Calculated properties

Compound; Space group; System; Theory; Remark; Result
Na2Ag2Br3I; C2; -; PET-OMat-S (machine-learned potential); -; formation energy -1.0 eV/atom
RuPt2; Immm; -; r2SCAN-L; -; "density of states within about 0.2 eV of the Fermi energy 1.661 states/eV per atom; Fermi velocity averaged over the Fermi surface 3.233 10⁵ m/s"
Sb2S2Se; R-3m; -; r2SCAN+D3(BJ); -; volume per atom 25 Å3/atom
Zr4FeCo; I422; -; TM; -; density of states within about 0.4 eV of the Fermi energy 1.071 states/eV per atom
ZnAsS3; C2/m; -; PET-MAD-S 1.6+D3(BJ) (machine-learned potential); without LO-TO splitting; ω_max(Γ) 427 1/cm
hexagonal triberyllium dinitride; -; -1.2% biaxial strain in the (0001) plane; r²SCAN; -; "E_strained − E_unstrained 3.806 meV per atom; half-trace of the in-plane stress tensor (compression negative) -7.689 GPa"
columbium (Nb); Fddd; at 9 GPa; GAM; without LO-TO splitting; ω_max(Γ) 264 1/cm
CsZn4P2As; P4/mmm; -; r²SCAN; -; hole effective mass m_h* harmonically averaged over directions 0.332 m0
InSiTe3; P-31m; -1.6% uniaxial strain along [1-100]; r2SCAN+D3(BJ); without LO-TO splitting; ω_max(Γ) 490 1/cm
ZnCdSSe; Pmc21; -; r²SCAN; -; "direction-averaged optical dielectric constant 5.879; n_avg (long-wavelength limit, mean over directions) 2.425"
LaInF6; Fm-3m; +2% biaxial strain in the (001) plane; HSE06+BSE; doubtful; "binding energy E_b of the lowest-energy direct exciton 2.493 eV; spectral position of the lowest-energy bright exciton 5.840 eV; index of refraction n at a wavelength of 589 nm accounting for electron-hole attraction 1.472"
Be3Zn3S5Se; P3m1; +2% biaxial strain in the (0001) plane; r2SCAN+D3(BJ); -; "direction-averaged optical dielectric constant 5.281; n_avg (long-wavelength limit, mean over directions) 2.298; birefringence n_∥ − n_⊥ relative to the optic axis 0.004"
Li2CdI4; Cmmm; -; r²SCAN; -; ε(0) 15
sulfurous anhydride (SO2); Ama2; -; DD-PBE0; -; calculated lowest direct bandgap 8.084 eV
GaAl2P3; Imm2; at 4 GPa; PBE0; -; calculated lowest direct bandgap 3.260 eV
In3Al2P2Sb3; R3m; -1.5% biaxial strain in the (0001) plane; r²SCAN; -; lowest Γ-point phonon frequency excluding acoustic modes (imaginary reported as negative) 30.55 1/cm